Simulation summary

Compound  Space group  Case  Method  Remark  Result
silver aluminum sulfide (AgAlS2)  P3m1, No. 156  -  r2SCAN meta-GGA  -  bulk modulus K 85 GPa
CsAlSe2  Ama2, No. 40  -  r2SCAN+D4  doubtful: it includes the strain energy of another functional's geometry  formation energy per atom -1.34 eV per atom
titanium oxybromide (TiOBr)  Pmmn, No. 59  Se-for-Br substitution (Se_Br), 1/8 substitution  DFT-LDA  -  DOS within ~0.4 eV of EF 0.666 states/eV per atom
ordered Mg0.25Zn0.75S0.5Te0.5  Pm, No. 6  -  r2SCAN meta-GGA  -  formation energy per atom -0.82 eV per atom
Sc3S4  P-1, No. 2  P-for-S substitution (P_S) (4-fold site), 1/16 substitution  BEEF-vdW  -  DOS within ~0.4 eV of EF 0.293 states/eV per atom
Sc2PdSi2  P4/mbm, No. 127  -  r2SCAN+D3(BJ)  -  formation energy per atom -1.00 eV per atom
Hf7TiC8  P4/mmm  P substituting for C (site 1 of 4), 1 in 16  r2SCAN meta-GGA  -  DOS within ~0.4 eV of EF 0.139 states/eV per atom
Cs3H2F (100) surface  I4/mmm, No. 139  6.5 Å thin film  HSEsol  -  ionisation energy 3.24 eV
FeIr2Ni8 (110) surface  C2/m, No. 12  3.4 Å thin film  HSE06 hybrid DFT  -  DOS within ~0.2 eV of EF 0.242 states/eV per atom; spin polarisation near the Fermi level -7.14 %; highest spin moment of any atom 3.320 μ_B
SrCd6Zn4  P-6m2  -  vdW-DF-C09  -  DOS within ~0.4 eV of EF 0.263 states/eV per atom
cristobalite-type germanium dioxide  P41212, No. 92  neutral Ge monovacancy (V_Ge), 24 atoms/cell  MS1  -  computed HOMO-LUMO gap 0.776 eV
ordered Ge1.5Si1.5N4  Cc, No. 9  -  DFT (PBEsol)  doubtful  harmonic average of the effective mass of holes over crystal directions 1.288 m_e